First-principles data

We ran HSE06 on r2SCAN geometries on an H atom (neighbours Ga at 1.64 Å (which has 3 O), Zn at 1.77 Å (3 O); nearest O at 2.69 and 2.74 Å) at an O vacancy holding two H (charge +2; as one H on metal and a hydroxyl; the missing O was bonded to 2 Ga and 1 Zn; nearest metals Ga at 1.8 Å, Zn at 1.9 Å, Ga at 2.4 Å, In at 2.8 Å and Zn at 3.6 Å) in a-InGaZnO4 model prepared by cooling at 270 K/ps (remark: such values missed their lab check, which had only other elements; a learned potential made the glass; includes a lasting rearrangement of the glass) and found that its ²H NMR quadrupolar coupling parameter C_Q is 0.074 MHz and its electric-field-gradient (EFG) asymmetry η is 0.32.